Calculated properties

[PBE0-D3(BJ)//ωB97X-D3(BJ)] product complex of the gas-phase reaction MoOCl4 + Si(OH)3(Si(OH)3) → MoO(Si(OH)3)Cl3 + SiCl(OH)3, singlet; second reactant: a molecular model of an oxygen vacancy, which is an Si-Si bond; surface modeled: silica (remark: not checked against measurements): relative enthalpy ΔH at 298 K (isolated reactants taken as zero) = -145.5 kJ/mol
[PBE0-D3(BJ)//ωB97X-D3(BJ) (ωB97X-V for some structures)] product complex of the gas-phase ligand exchange Mo(N(CH3)2)4 + AlCl3 → Mo(N(CH3)2)3Cl + Al(N(CH3)2)Cl2, multiplicity: singlet (remark: not checked against measurements; spin-contaminated): relative enthalpy ΔH at 298 K (isolated reactants taken as zero) = -180.1 kJ/mol
[PBE0-D3(BJ)//ωB97X-D3(BJ)] an intermediate of the gas-phase ligand exchange MoHF5 + BH3 → MoH2F4 + BH2F, singlet, with both the old and the new bonds, off the path (remark: not checked against measurements): relative enthalpy ΔH at 298 K (isolated reactants taken as zero) = -78.0 kJ/mol
[PW6B95-D3(BJ)//ωB97X-D3(BJ)] the product complex of the gas-phase ligand exchange Ru(acac)2(CO)2 + SiH2I2 → Ru(acac)I(CO)2 + SiH2IOC(CH3)(CHC(CH3)(O)), singlet; acac: acetylacetonate (remark: not checked against measurements): relative enthalpy ΔH at 298 K (isolated reactants taken as zero) = -99.4 kJ/mol
[PBE0-D3(BJ)//ωB97X-D3(BJ)] entrance-channel complex of the gas-phase WF6 + GeH3 → WF5 + GeH3F abstraction, doublet spin state (remark: not checked against measurements; strong spin-orbit coupling is left out): relative enthalpy ΔH at 298 K (isolated reactants taken as zero) = -1.4 kJ/mol
[PW6B95-D3(BJ)//ωB97X-D3(BJ)] the reactant complex of the gas-phase ligand exchange YCl3 + SiH2Cl2 → YHCl2 + SiHCl3, singlet (remark: not checked against measurements): relative enthalpy ΔH at 298 K (isolated reactants taken as zero) = -64.8 kJ/mol
[PBE0-D3(BJ)//ωB97X-D3(BJ)] the product complex of the gas-phase protolysis WH3Br2 + H2 → WH4Br + HBr, doublet (remark: not checked against measurements; strong spin-orbit coupling is left out): relative enthalpy ΔH at 298 K (isolated reactants taken as zero) = 103.6 kJ/mol
[PBE0-D3(BJ)//ωB97X-D3(BJ)] encounter complex in the gas-phase protolytic reaction of HfCl3F with HF yielding HfCl2F2 and HCl, multiplicity: singlet (remark: not checked against measurements): relative enthalpy ΔH at 298 K (isolated reactants taken as zero) = -27.7 kJ/mol
[r2SCAN-D4//ωB97X-D3(BJ)] the product complex of the gas-phase protolysis PtF6 + PH3 → Pt(PH2)F5 + HF, triplet (remark: not checked against measurements; strong spin-orbit coupling is left out): relative enthalpy ΔH at 298 K (isolated reactants taken as zero) = -223.0 kJ/mol
[ωB97M-V//ωB97X-D3(BJ)] entrance-channel complex of the gas-phase MoO2I2 + Al(C2H5)3 → MoO2(C2H5)I + Al(C2H5)2I exchange reaction, multiplicity: singlet (remark: not checked against measurements): relative enthalpy ΔH at 298 K (isolated reactants taken as zero) = -52.7 kJ/mol
[PBE0-D3(BJ)//ωB97X-D3(BJ)] pre-reaction complex of the gas-phase oxidative addition Pt(CH3)2(CO) + H2O → PtH(CH3)2(OH)(CO), multiplicity: singlet (remark: not checked against measurements): relative enthalpy ΔH at 298 K (isolated reactants taken as zero) = -59.0 kJ/mol
[ωB97M-V//ωB97X-D3(BJ)] product complex of the gas-phase reaction Hf(MeCp)2(CH3)2 + Si(OH)(CH3)(OSiH3)2 → Hf(OSi(CH3)(OSiH3)2)(MeCp)(CH3)2 + MeCpH, singlet; second reactant: a molecular model of a silanol beside a methyl; surface modeled: a low-k organosilicate; MeCpH: 1-methylcyclopentadiene (remark: not checked against measurements): relative enthalpy ΔH at 298 K (isolated reactants taken as zero) = -44.5 kJ/mol
[r2SCAN-D4//ωB97X-D3(BJ)] reactant complex of the gas-phase ligand exchange Ni(dmap)2 + AlH3 → NiH(dmap) + AlH2(dmap), singlet; dmap: 1-dimethylamino-2-propoxide (remark: not checked against measurements; spin-contaminated): relative enthalpy ΔH at 298 K (isolated reactants taken as zero) = -163.7 kJ/mol
[PBE0-D3(BJ)//ωB97X-D3(BJ)] encounter complex in the gas-phase protolytic reaction of Al(C2H5)2(CH3O) with CH3OH yielding Al(C2H5)(CH3O)2 and C2H6, multiplicity: singlet (remark: not checked against measurements): relative enthalpy ΔH at 298 K (isolated reactants taken as zero) = -81.3 kJ/mol
[PW6B95-D3(BJ)//ωB97X-D3(BJ)] the reactant complex of the gas-phase ligand exchange Ni(CH2CHCH2)2 + Ga(CH3)3 → Ni(CH2CHCH2)(CH3) + Ga(CH2CHCH2)(CH3)2, singlet (remark: not checked against measurements): relative enthalpy ΔH at 298 K (isolated reactants taken as zero) = -22.4 kJ/mol
[PW6B95-D3(BJ)//ωB97X-D3(BJ)] reaction intermediate of TiBr4 + TiCl4 → TiBr3Cl + TiBrCl3 (ligand exchange, gas phase), singlet, with both the reactant and the product bonds (remark: not checked against measurements): relative enthalpy ΔH at 298 K (isolated reactants taken as zero) = 14.8 kJ/mol
[PW6B95-D3(BJ)//ωB97X-D3(BJ)] entrance-channel complex of the gas-phase NiCl2 + SiH2I2 → NiClI + SiH2ClI exchange reaction, in the S = 1 spin state (remark: not checked against measurements): relative enthalpy ΔH at 298 K (isolated reactants taken as zero) = -54.9 kJ/mol
[ωB97M-V//ωB97X-D3(BJ)] reactant complex of the gas-phase ligand exchange NiCp(NO) + Al(CH3)3 → Ni(CH3)(NO) + Al(CH3)2Cp, multiplicity: singlet (remark: not checked against measurements; spin-contaminated): relative enthalpy ΔH at 298 K (isolated reactants taken as zero) = -22.1 kJ/mol
[ωB97M-V//ωB97X-D3(BJ)] product complex of the gas-phase ligand exchange Ti(N(CH3)2)4 + AlI3 → Ti(N(CH3)2)3I + Al(N(CH3)2)I2, multiplicity: singlet (remark: not checked against measurements): relative enthalpy ΔH at 298 K (isolated reactants taken as zero) = -222.2 kJ/mol
[ωB97M-V//ωB97X-D3(BJ)] the reactant complex of the gas-phase ligand exchange PtH3F3 + BH3 → PtH4F2 + BH2F, triplet (remark: not checked against measurements; a species has a lower, rearranged form; strong spin-orbit coupling is left out): relative enthalpy ΔH at 298 K (isolated reactants taken as zero) = -251.9 kJ/mol
[ωB97M-V//ωB97X-D3(BJ)] entrance-channel complex of the gas-phase In(C2H5)2(CH3) + Zn(C2H5)2 → In(C2H5)3 + Zn(C2H5)(CH3) exchange reaction, multiplicity: singlet (remark: not checked against measurements): relative enthalpy ΔH at 298 K (isolated reactants taken as zero) = -31.9 kJ/mol
[ωB97M-V//ωB97X-D3(BJ)] the reactant complex of the gas-phase protolysis Ir(EtCp)(CO)2 + HCOOH → Ir(HCOO)(CO)2 + EtCpH, singlet; EtCpH: 1-ethylcyclopentadiene (remark: not checked against measurements): relative enthalpy ΔH at 298 K (isolated reactants taken as zero) = -36.0 kJ/mol
[ωB97M-V//ωB97X-D3(BJ)] exit-channel complex of the gas-phase PtF6 + SiH2Cl2 → PtClF5 + SiH2ClF ligand exchange, in the S = 1 spin state (remark: not checked against measurements; strong spin-orbit coupling is left out): relative enthalpy ΔH at 298 K (isolated reactants taken as zero) = -188.7 kJ/mol
[r2SCAN-D4//ωB97X-D3(BJ)] product complex of the gas-phase ligand exchange Pt(MeCp)(CH3)3 + SiH(CH3)3 → PtH(MeCp)(CH3)2 + Si(CH3)4, multiplicity: singlet (remark: not checked against measurements): relative enthalpy ΔH at 298 K (isolated reactants taken as zero) = -71.2 kJ/mol